| Crystal | System | Method | a-axis lattice constant [angstrom] | Thickness excluding van der Waals radii [angstrom] |
|---|---|---|---|---|
| Pt2Se3Te | sheet | PBE | 3.820 | 8.899 |